DFT results

LC-ωPBE-D3(BJ)/SMD//B3LYP-D4 run on HF-induced Si–C bond rupture in SiF3-CH2Si(OH)3 (a molecular model of SiC or SiCO) in aqueous media, extra explicit waters: 3, etchant: 1 M, mechanism: associative (remark: this method missed its lab check) finished: complexation free energy at 25 °C (reactant complex minus separated reactants) = 21.5 kJ/mol, Gibbs energy of activation for TS1 measured from the separated reactants (Si-F formation and H transfer, 25 °C) = 35.1 kJ/mol, ΔG of the adduct intermediate with respect to the separate reactants at 25 °C = 14.0 kJ/mol, ΔG of TS2 relative to the separated reactants (Si–O formation, Si–C cleavage and H transfer, 25 °C) = 135.3 kJ/mol, product-complex free energy at 25 °C, referenced to the free reactants = -70.4 kJ/mol
ωB97M-V/C-PCM//B3LYP-D4 run on aqueous oxidation of the Si-H bond of Si(SiH3)2(OH)-H (a cluster model of silicon) by H2O2 with NH3, 3 additional explicit water molecules, 1 M preassociated etchant, stepwise oxidation (remark: this method missed its lab check) finished: complexation free energy at 25 °C (reactant complex minus separated reactants) = 21.9 kJ/mol, Gibbs energy of activation for TS1 measured from the separated reactants (Si-O formation and H transfer, 25 °C) = 42.9 kJ/mol, ΔG of the adduct intermediate with respect to the separate reactants at 25 °C = 32.5 kJ/mol, Gibbs energy at 25 °C of the 2nd TS (forming bond H–O, breaking bonds Si–H and O–O) minus that of the separated reactants = 104.1 kJ/mol, product-complex free energy at 25 °C, referenced to the free reactants = -410.8 kJ/mol
ωB97M-V/C-PCM//B3LYP-D4 run on the aqueous cleavage of the Si-N bond of Si(OH)3-NHSi(NH2)3 (a cluster model of silicon nitride) by F⁻, 3 further explicit waters, etchant at 1 mol/L, associative path (remark: this method missed its lab check) finished: complexation free energy at 25 °C (reactant complex minus separated reactants) = 15.4 kJ/mol, free energy of the Si–F bond-forming transition state TS1 relative to the isolated reactants at 25 °C = 48.4 kJ/mol, Gibbs energy change from the separated reactants to the first intermediate (adduct) at 25 °C = 40.8 kJ/mol, Gibbs free energy of TS2 (2 H transfers) relative to the separated reactants at 25 °C = 70.1 kJ/mol, Gibbs free energy of the second intermediate (adduct) relative to the separated reactants at 25 °C = 45.7 kJ/mol, Gibbs free energy of TS3 (Si-N bond cleavage) relative to the separated reactants at 25 °C = 54.1 kJ/mol
ωB97M-V/C-PCM//B3LYP-D4 run on Si–Ge bond cleavage in SiF3-Ge(GeH3)3 (a cluster model of SiGe) by HF2⁻ in aqueous solution, extra explicit waters: 3, etchant: 1 M, mechanism: associative (remark: this method missed its lab check) finished: complexation free energy at 25 °C (reactant complex minus separated reactants) = 31.8 kJ/mol, Gibbs energy change from the separated reactants to the first intermediate (adduct) at 25 °C = -6.5 kJ/mol, ΔG‡ of TS2 (Si–F bond making with H transfer, 25 °C) measured from the separated reactants = 4.6 kJ/mol, Gibbs free energy of the second intermediate (adduct) relative to the separated reactants at 25 °C = -11.6 kJ/mol, ΔG(isolated reactants → IM3) at 25 °C (bond broken and new group on the center in IM3) = -15.6 kJ/mol, product-complex free energy at 25 °C, referenced to the free reactants = -108.5 kJ/mol
PBE0-D3(BJ)/SMD//B3LYP-D4 run on cleavage of the Si–Ge bond by aqueous F⁻ in the Si(GeH3)(SiH3)(OH)-GeH3 cluster model of SiGe, extra explicit waters: 3, etchant: 1 M, mechanism: associative (remark: this method missed its lab check) finished: complexation free energy at 25 °C (reactant complex minus separated reactants) = 18.1 kJ/mol, Gibbs energy change from the separated reactants to the first intermediate (adduct) at 25 °C = 35.5 kJ/mol, Gibbs free energy of the second intermediate (bond cleaved, new group on the central atom) relative to the separated reactants at 25 °C = 41.2 kJ/mol, Gibbs free energy of TS3 (H transfer) relative to the separated reactants at 25 °C = 45.4 kJ/mol, product-complex free energy at 25 °C, referenced to the free reactants = -23.5 kJ/mol
ωB97M-V/C-PCM//B3LYP-D4 run on aqueous cleavage of the Si-N bond of Si(SiH3)2(NH2)-NHSiH3 (a cluster model of silicon-rich nitride) by HF with H3O⁺, 3 extra explicit H2O, [preassociated etchant] = 1 M, associative mechanism (remark: this method missed its lab check) finished: complexation free energy at 25 °C (reactant complex minus separated reactants) = -32.6 kJ/mol, first transition-state Gibbs energy referenced to infinitely separated reactants (silicon–fluorine bond formation and 2 hydrogen transfers, 25 °C) = -17.6 kJ/mol, Gibbs energy change from the separated reactants to the first intermediate (adduct) at 25 °C = -43.9 kJ/mol, relative free energy of the second transition structure (H transfer) at 25 °C, with the sum of the isolated reactants set to zero = -43.2 kJ/mol, Gibbs free energy of the second intermediate (adduct) relative to the separated reactants at 25 °C = -66.1 kJ/mol, product-complex free energy at 25 °C, referenced to the free reactants = -103.4 kJ/mol
ωB97M-V/C-PCM//B3LYP-D4 run on the aqueous cleavage of the Si-O bond of Si(OSiH3)F2-OSiH3 (a cluster model of SiO2) by F⁻, no further explicit waters, etchant at 1 mol/L, associative path (remark: this method missed its lab check; with so few waters the separated reactants lie too high, so the etchant seems too reactive) finished: complexation free energy at 25 °C (reactant complex minus separated reactants) = 15.3 kJ/mol, free energy of the Si–F bond-forming transition state TS1 relative to the isolated reactants at 25 °C = 26.9 kJ/mol, ΔG of the adduct intermediate with respect to the separate reactants at 25 °C = -88.5 kJ/mol, product-complex free energy at 25 °C, referenced to the free reactants = 50.4 kJ/mol
ωB97M-V/C-PCM//B3LYP-D4 run on wet-etch step in which aqueous H2PO4⁻ breaks the Si-O bond of the SiGe oxide model Si(OH)3-OGe(OH)3, extra explicit waters: 3, etchant: 1 M, mechanism: associative (remark: this method missed its lab check) finished: complexation free energy at 25 °C (reactant complex minus separated reactants) = -17.8 kJ/mol, free energy of the Si–O bond-forming transition state TS1 relative to the isolated reactants at 25 °C = 15.3 kJ/mol, ΔG of the adduct intermediate with respect to the separate reactants at 25 °C = 3.9 kJ/mol, ΔG(TS2, Si–O cleavage + 2 H transfers) vs. separated reactants at 25 °C = 46.5 kJ/mol, product-complex free energy at 25 °C, referenced to the free reactants = -4.4 kJ/mol